CoNi4 (I4/m) by phonons alone in PBEsol, with the spins held in order, at 300 K -> phonon-limited electrical resistivity at 300 K 1.91 uOhm cm, electronic mean free path ℓ (300 K, phonon scattering only) 73.5 nm
Ti$_{4}$ON$_{4}$ (I4/m, tetragonal), spin-orbit: if heavy by phonons alone in r2SCAN, at 300 K -> phonon-limited electrical resistivity at 300 K 29.45 uOhm cm, electronic mean free path ℓ at T = 300 K from r²SCAN, with any spin–orbit coupling correction included 5.2 nm
Zr$_{4}$MoGe$_{3}$ (P-31m, trigonal), spin-orbit: if heavy by phonons alone in r2SCAN, at 300 K -> phonon-limited electrical resistivity at 300 K 104.87 uOhm cm, electron λ$_{mfp}$(300 K) 3.5 nm
FeCoNi$_{6}$ (Fm-3m, cubic) by phonons alone in PBEsol, with the spins held in order, at 300 K -> phonon-limited electrical resistivity at 300 K 2.08 uOhm cm, electronic mean free path ℓ (300 K, phonon scattering only) 66.6 nm
ScTiRuRh (F-43m), spin-orbit: if heavy by phonons alone in r2SCAN, at 300 K -> phonon-limited electrical resistivity at 300 K 19.20 uOhm cm, electronic mean free path ℓ at T = 300 K from r²SCAN, with any spin–orbit coupling correction included 23.6 nm
BaCu$_{2}$ (P6/mmm, hexagonal), spin-orbit: if heavy by phonons alone in r2SCAN, at 300 K -> phonon-limited electrical resistivity at 300 K 16.56 uOhm cm, electronic mean free path ℓ at T = 300 K from r²SCAN, with any spin–orbit coupling correction included 12.5 nm
La$_{2}$BiTe (R-3m, rhombohedral), spin-orbit: if heavy by the Boltzmann equation for a metal (on r2SCAN's electron-phonon coupling, with PBEsol's spin-orbit correction) -> phonon-limited electrical resistivity at 300 K 27.70 uOhm cm, electrical resistivity due to phonon scattering at 300 K in the direction of highest conductivity (r²SCAN plus any spin-orbit coupling correction) 25.39 uOhm cm, r2SCAN electrical resistivity anisotropy ratio (max/min, including any SOC correction) 1.14, electronic mean free path ℓ at T = 300 K from r²SCAN, with any spin–orbit coupling correction included 8.4 nm, r2SCAN Drude scattering time τ of electrons at 300 K, including any SOC correction 13.3 fs, line resistivity at 8 nm linewidth and 300 K (square cross-section, r2SCAN with any spin-orbit coupling correction) 55.2 uOhm cm
FeCo$_{2}$Ni$_{3}$ (Cmmm, orthorhombic) by phonons alone in PBEsol, with the spins held in order, at 300 K -> phonon-limited electrical resistivity at 300 K 2.15 uOhm cm, electronic mean free path ℓ (300 K, phonon scattering only) 67.2 nm
Al$_{2}$PS (P4/mmm, tetragonal), spin-orbit: if heavy by phonons alone in r2SCAN, at 300 K -> phonon-limited electrical resistivity at 300 K 8.98 uOhm cm, electronic mean free path ℓ at T = 300 K from r²SCAN, with any spin–orbit coupling correction included 15.5 nm
CoNi$_{2}$Be$_{3}$ (P-3m1, trigonal), spin-orbit: if heavy by phonons alone in r2SCAN, at 300 K -> phonon-limited electrical resistivity at 300 K 4.46 uOhm cm, electronic mean free path ℓ at T = 300 K from r²SCAN, with any spin–orbit coupling correction included 34.8 nm
ScTaC$_{2}$ (R-3m, rhombohedral), spin-orbit: if heavy by the Boltzmann equation for a metal (on r2SCAN's electron-phonon coupling, with PBEsol's spin-orbit correction) -> phonon-limited electrical resistivity at 300 K 21.09 uOhm cm, electrical resistivity due to phonon scattering at 300 K in the direction of highest conductivity (r²SCAN plus any spin-orbit coupling correction) 20.85 uOhm cm, r2SCAN electrical resistivity anisotropy ratio (max/min, including any SOC correction) 1.03, electronic mean free path ℓ at T = 300 K from r²SCAN, with any spin–orbit coupling correction included 14.2 nm, r2SCAN Drude scattering time τ of electrons at 300 K, including any SOC correction 18.5 fs, line resistivity at 8 nm linewidth and 300 K (square cross-section, r2SCAN with any spin-orbit coupling correction) 55.0 uOhm cm
Sn$_{2}$SbAs (R-3m, rhombohedral), spin-orbit: if heavy by the Boltzmann equation for a metal (on r2SCAN's electron-phonon coupling, with PBEsol's spin-orbit correction) -> phonon-limited electrical resistivity at 300 K 11.53 uOhm cm, electrical resistivity due to phonon scattering at 300 K in the direction of highest conductivity (r²SCAN plus any spin-orbit coupling correction) 11.44 uOhm cm, r2SCAN electrical resistivity anisotropy ratio (max/min, including any SOC correction) 1.02, electronic mean free path ℓ at T = 300 K from r²SCAN, with any spin–orbit coupling correction included 9.5 nm, r2SCAN Drude scattering time τ of electrons at 300 K, including any SOC correction 6.3 fs, line resistivity at 8 nm linewidth and 300 K (square cross-section, r2SCAN with any spin-orbit coupling correction) 26.2 uOhm cm
Fe$_{4}$AlSi$_{3}$ (P4/mmm, tetragonal), spin-orbit: if heavy by phonons alone in r2SCAN, at 300 K -> phonon-limited electrical resistivity at 300 K 5.65 uOhm cm, electronic mean free path ℓ at T = 300 K from r²SCAN, with any spin–orbit coupling correction included 31.9 nm
LuMg$_{2}$N$_{2}$ (P-3m1, trigonal), spin-orbit: if heavy by the Boltzmann equation for a metal (on r2SCAN's electron-phonon coupling, with PBEsol's spin-orbit correction) -> phonon-limited electrical resistivity at 300 K 33.00 uOhm cm, electrical resistivity due to phonon scattering at 300 K in the direction of highest conductivity (r²SCAN plus any spin-orbit coupling correction) 23.43 uOhm cm, r2SCAN electrical resistivity anisotropy ratio (max/min, including any SOC correction) 7.69, electronic mean free path ℓ at T = 300 K from r²SCAN, with any spin–orbit coupling correction included 11.4 nm, r2SCAN Drude scattering time τ of electrons at 300 K, including any SOC correction 17.5 fs, line resistivity at 8 nm linewidth and 300 K (square cross-section, r2SCAN with any spin-orbit coupling correction) 48.6 uOhm cm
K3AgMo4O12 (Im-3m), spin-orbit: if heavy by phonons alone in r2SCAN, at 300 K -> phonon-limited electrical resistivity at 300 K 9.89 uOhm cm, electronic mean free path ℓ at T = 300 K from r²SCAN, with any spin–orbit coupling correction included 15.2 nm
Sc$_{2}$TaReC$_{4}$ (P6$_{3}$/mmc, hexagonal), spin-orbit: if heavy by the Boltzmann equation for a metal (on r2SCAN's electron-phonon coupling, with PBEsol's spin-orbit correction) -> phonon-limited electrical resistivity at 300 K 29.41 uOhm cm, electrical resistivity due to phonon scattering at 300 K in the direction of highest conductivity (r²SCAN plus any spin-orbit coupling correction) 20.28 uOhm cm, r2SCAN electrical resistivity anisotropy ratio (max/min, including any SOC correction) 14.56, electronic mean free path ℓ at T = 300 K from r²SCAN, with any spin–orbit coupling correction included 25.4 nm, r2SCAN Drude scattering time τ of electrons at 300 K, including any SOC correction 42.7 fs, line resistivity at 8 nm linewidth and 300 K (square cross-section, r2SCAN with any spin-orbit coupling correction) 56.0 uOhm cm